First-principles data

We ran GGA-PBEsol on rhombohedral LiNi₂Al₄ (#166) (wavelength: 800, thickness: 10) and found that its least plasma energy over polarisations is 7.02 eV, its ratio of the second-greatest to the greatest of the three principal plasma energies is 1, its width of the clear window above the lowest plasmon is 0.00 eV, its reflectance at 800 nm is 85 %, its plasmonic quality −ε1/ε2 at 800 nm is 3.02 and its lightness L* is 67.
We ran r²SCAN on half-Heusler MgAuSn and found that its least plasma energy over polarisations is 6.79 eV, its ratio of the second-greatest to the greatest of the three principal plasma energies is 1, its share of sunlight that a flat surface absorbs is 34 %, its transmittance of daylight through a film 10 nm thick is 69 %, its plasmonic quality −ε1/ε2 at 633 nm is 1.38 and its reflectance at 633 nm is 63 %.
We ran r²SCAN on Ca3ErO4 (Pm-3m) and found that its least plasma energy over polarisations is 4.23 eV, its ratio of the second-greatest to the greatest of the three principal plasma energies is 1, its share of sunlight that a flat surface absorbs is 41 %, its transmittance of daylight through a film 10 nm thick is 95 %, its plasmonic quality −ε1/ε2 at 633 nm is 2.45 and its reflectance at 633 nm is 69 %.
When cubic TlNi₈F₂₄ (#200) (wavelength: 555, thickness: 200) is calculated with r²SCAN, the least plasma energy over polarisations is 2.13 eV, the ratio of the second-greatest to the greatest of the three principal plasma energies is 1, the width of the clear window above the lowest plasmon is 0.00 eV, the reflectance at 555 nm is 3 %, the plasmonic quality −ε1/ε2 at 555 nm is 0.00 and the lightness L* is 31.
When hexagonal HfTiN₂ (#194) (wavelength: 633, thickness: 10) is calculated with r²SCAN, the least plasma energy over polarisations is 2.48 eV, the ratio of the second-greatest to the greatest of the three principal plasma energies is 0.53, the width of the clear window above the lowest plasmon is 0.00 eV, the reflectance at 633 nm is 66 %, the plasmonic quality −ε1/ε2 at 633 nm is 0.73 and the lightness L* is 83.
When hexagonal CaAl₃C₃ (#194) is calculated with r²SCAN, the least plasma energy over polarisations is 2.75 eV, the ratio of the second-greatest to the greatest of the three principal plasma energies is 0.98, the share of sunlight that a flat surface absorbs is 63 %, the transmittance of daylight through a film 200 nm thick is 8 %, the plasmonic quality −ε1/ε2 at 555 nm is 0.00 and the reflectance at 555 nm is 15 %.
We ran r²SCAN on monoclinic HfNb₂Te₉ (#11) (wavelength: 633, thickness: 10) and found that its least plasma energy over polarisations is 1.05 eV, its ratio of the second-greatest to the greatest of the three principal plasma energies is 0.44, its reflectance at 633 nm is 41 %, its plasmonic quality −ε1/ε2 at 633 nm is 0.00, its lightness L* is 70 and its redness a* is 1.
We ran r²SCAN on CaNbO3 (Pnma) and found that its least plasma energy over polarisations is 3.88 eV, its ratio of the second-greatest to the greatest of the three principal plasma energies is 0.95, its share of sunlight that a flat surface absorbs is 48 %, its transmittance of daylight through a film 10 nm thick is 96 %, its plasmonic quality −ε1/ε2 at 633 nm is 0.96 and its reflectance at 633 nm is 42 %.
We ran r²SCAN on In2GaO4 (Fd-3m) and found that its least plasma energy over polarisations is 3.59 eV, its ratio of the second-greatest to the greatest of the three principal plasma energies is 1, its share of sunlight that a flat surface absorbs is 59 %, its transmittance of daylight through a film 10 nm thick is 87 %, its plasmonic quality −ε1/ε2 at 633 nm is 0.04 and its reflectance at 633 nm is 18 %.
When cubic TiTa₃N₄ (#221) is calculated with r²SCAN, the least plasma energy over polarisations is 10.35 eV, the ratio of the second-greatest to the greatest of the three principal plasma energies is 1, the share of sunlight that a flat surface absorbs is 9 %, the transmittance of daylight through a film 200 nm thick is 0.00 %, the plasmonic quality −ε1/ε2 at 555 nm is 4.39 and the reflectance at 555 nm is 91 %.
When tetragonal RbIr₂B₂ (#139) is calculated with r²SCAN, the least plasma energy over polarisations is 0.75 eV, the ratio of the second-greatest to the greatest of the three principal plasma energies is 1, the share of sunlight that a flat surface absorbs is 68 %, the transmittance of daylight through a film 10 nm thick is 51 %, the plasmonic quality −ε1/ε2 at 633 nm is 0.00 and the reflectance at 633 nm is 29 %.
We ran r²SCAN on Mg4ZrN3 (R-3m) and found that its least plasma energy over polarisations is 1.66 eV, its ratio of the second-greatest to the greatest of the three principal plasma energies is 1, its share of sunlight that a flat surface absorbs is 54 %, its transmittance of daylight through a film 10 nm thick is 73 %, its plasmonic quality −ε1/ε2 at 633 nm is 0.00 and its reflectance at 633 nm is 41 %.
We ran GGA-PBEsol on rhombohedral Ca₄HoAl₁₅ (#166) (wavelength: 532, thickness: 10) and found that its least plasma energy over polarisations is 4.94 eV, its ratio of the second-greatest to the greatest of the three principal plasma energies is 0.96, its reflectance at 532 nm is 77 %, its plasmonic quality −ε1/ε2 at 532 nm is 1.04, its lightness L* is 90 and its redness a* is -3.
When cubic Ca₃InO₄ (#221) is calculated with r²SCAN, the least plasma energy over polarisations is 3.24 eV, the ratio of the second-greatest to the greatest of the three principal plasma energies is 1, the share of sunlight that a flat surface absorbs is 63 %, the transmittance of daylight through a film 10 nm thick is 98 %, the plasmonic quality −ε1/ε2 at 633 nm is 0.00 and the reflectance at 633 nm is 2 %.
We ran r²SCAN on orthorhombic CaTm₅MgS₈ (#71) and found that its least plasma energy over polarisations is 4.07 eV, its ratio of the second-greatest to the greatest of the three principal plasma energies is 0.96, its share of sunlight that a flat surface absorbs is 53 %, its transmittance of daylight through a film 200 nm thick is 11 %, its plasmonic quality −ε1/ε2 at 555 nm is 0.00 and its reflectance at 555 nm is 7 %.
We ran r2SCAN+rVV10 on NaSc2S3 (P-3m1) and found that its least plasma energy over polarisations is 0.91 eV, its ratio of the second-greatest to the greatest of the three principal plasma energies is 1, its share of sunlight that a flat surface absorbs is 66 %, its transmittance of daylight through a film 10 nm thick is 88 %, its plasmonic quality −ε1/ε2 at 633 nm is 0.00 and its reflectance at 633 nm is 8 %.
When rhombohedral AlTi₄Si₂N₈ (#160) (wavelength: 555, thickness: 200) is calculated with GGA-PBEsol, the least plasma energy over polarisations is 0.08 eV, the ratio of the second-greatest to the greatest of the three principal plasma energies is 1, the width of the clear window above the lowest plasmon is 0.04 eV, the reflectance at 555 nm is 15 %, the plasmonic quality −ε1/ε2 at 555 nm is 0.00 and the lightness L* is 46.
We ran r²SCAN on BaSc4O6 (Cmcm) and found that its least plasma energy over polarisations is 1.56 eV, its ratio of the second-greatest to the greatest of the three principal plasma energies is 0.72, its share of sunlight that a flat surface absorbs is 59 %, its transmittance of daylight through a film 10 nm thick is 85 %, its plasmonic quality −ε1/ε2 at 633 nm is 0.12 and its reflectance at 633 nm is 26 %.
We ran r²SCAN on monoclinic Ca₃Sc₄O₈ (#12) and found that its least plasma energy over polarisations is 0.59 eV, its ratio of the second-greatest to the greatest of the three principal plasma energies is 0.77, its share of sunlight that a flat surface absorbs is 56 %, its transmittance of daylight through a film 10 nm thick is 93 %, its plasmonic quality −ε1/ε2 at 633 nm is 0.68 and its reflectance at 633 nm is 36 %.
When orthorhombic Nb₂ON₂F (#65) (wavelength: 633, thickness: 10) is calculated with GGA-PBEsol, the least plasma energy over polarisations is 3.57 eV, the ratio of the second-greatest to the greatest of the three principal plasma energies is 0.97, the width of the clear window above the lowest plasmon is 0.00 eV, the reflectance at 633 nm is 16 %, the plasmonic quality −ε1/ε2 at 633 nm is 0.00 and the lightness L* is 50.
When cubic Ba₂SnSbO₆ (#225) is calculated with r2SCAN+rVV10, the least plasma energy over polarisations is 3.67 eV, the ratio of the second-greatest to the greatest of the three principal plasma energies is 1, the share of sunlight that a flat surface absorbs is 59 %, the transmittance of daylight through a film 10 nm thick is 95 %, the plasmonic quality −ε1/ε2 at 633 nm is 0.00 and the reflectance at 633 nm is 9 %.
When Cs2Ba3O (Pmmn) is calculated with r²SCAN, the least plasma energy over polarisations is 1.84 eV, the ratio of the second-greatest to the greatest of the three principal plasma energies is 0.84, the share of sunlight that a flat surface absorbs is 48 %, the transmittance of daylight through a film 10 nm thick is 82 %, the plasmonic quality −ε1/ε2 at 633 nm is 1.03 and the reflectance at 633 nm is 52 %.
When NaLi3Cu2Sn2 (I-42d) is calculated with r²SCAN, the least plasma energy over polarisations is 5.84 eV, the ratio of the second-greatest to the greatest of the three principal plasma energies is 0.95, the share of sunlight that a flat surface absorbs is 34 %, the transmittance of daylight through a film 10 nm thick is 87 %, the plasmonic quality −ε1/ε2 at 633 nm is 2.12 and the reflectance at 633 nm is 68 %.
When tetragonal SrLa₂B₁₅H₂ (#139) is calculated with r²SCAN, the least plasma energy over polarisations is 0.55 eV, the ratio of the second-greatest to the greatest of the three principal plasma energies is 1, the share of sunlight that a flat surface absorbs is 52 %, the transmittance of daylight through a film 10 nm thick is 72 %, the plasmonic quality −ε1/ε2 at 633 nm is 0.00 and the reflectance at 633 nm is 13 %.
We ran r2SCAN+rVV10 on CaPr3Te4 (Pm-3m) and found that its least plasma energy over polarisations is 4.93 eV, its ratio of the second-greatest to the greatest of the three principal plasma energies is 1, its share of sunlight that a flat surface absorbs is 51 %, its plasmonic quality −ε1/ε2 at 800 nm is 1.81, its reflectance at 800 nm is 67 % and its contrast of the reflectance between polarisations at 800 nm is 0 points.
We ran r²SCAN on orthorhombic MgCo₂Ti₉I₆ (#25) (wavelength: 555, thickness: 200) and found that its least plasma energy over polarisations is 0.00 eV, its ratio of the second-greatest to the greatest of the three principal plasma energies is 1, its reflectance at 555 nm is 33 %, its plasmonic quality −ε1/ε2 at 555 nm is 0.00, its lightness L* is 65 and its redness a* is 4.
When Sc3S4 (I4/mmm) is calculated with r²SCAN, the least plasma energy over polarisations is 3.15 eV, the ratio of the second-greatest to the greatest of the three principal plasma energies is 1, the share of sunlight that a flat surface absorbs is 66 %, the plasmonic quality −ε1/ε2 at 1064 nm is 1.58, the reflectance at 1064 nm is 51 % and the contrast of the reflectance between polarisations at 1064 nm is 71 points.
We ran GGA-PBEsol on hexagonal Ru₂Ir (#194) (wavelength: 633, thickness: 10) and found that its least plasma energy over polarisations is 7.08 eV, its ratio of the second-greatest to the greatest of the three principal plasma energies is 1, its reflectance at 633 nm is 76 %, its plasmonic quality −ε1/ε2 at 633 nm is 0.61, its lightness L* is 89 and its redness a* is 0.00.
When tetragonal Y₂BiO₂ (#139) is calculated with r²SCAN, the least plasma energy over polarisations is 0.27 eV, the ratio of the second-greatest to the greatest of the three principal plasma energies is 1, the share of sunlight that a flat surface absorbs is 46 %, the transmittance of daylight through a film 10 nm thick is 95 %, the plasmonic quality −ε1/ε2 at 633 nm is 0.00 and the reflectance at 633 nm is 65 %.
We ran r²SCAN on Mo4O9F3 (R3) (wavelength: 555, thickness: 200) and found that its least plasma energy over polarisations is 3.90 eV, its ratio of the second-greatest to the greatest of the three principal plasma energies is 0.92, its reflectance at 555 nm is 9 %, its plasmonic quality −ε1/ε2 at 555 nm is 0.00, its lightness L* is 42 and its redness a* is 28.
We ran r²SCAN on rhombohedral CuZnS₂ (#160) and found that its least plasma energy over polarisations is 3.12 eV, its ratio of the second-greatest to the greatest of the three principal plasma energies is 1, its share of sunlight that a flat surface absorbs is 50 %, its transmittance of daylight through a film 10 nm thick is 93 %, its plasmonic quality −ε1/ε2 at 633 nm is 0.39 and its reflectance at 633 nm is 32 %.
We ran r2SCAN+rVV10 on tetragonal SrCuPH (#129) and found that its least plasma energy over polarisations is 1.18 eV, its ratio of the second-greatest to the greatest of the three principal plasma energies is 1, its share of sunlight that a flat surface absorbs is 60 %, its transmittance of daylight through a film 10 nm thick is 65 %, its plasmonic quality −ε1/ε2 at 1064 nm is 4.13 and its reflectance at 1064 nm is 65 %.